We ran PET-OMat-S (machine-learned potential) on Ca₂TiBiSe₆ (R-3) and found that its lowest optical-branch frequency at the BZ center (negative for an imaginary mode) is -40.73 cm^-1.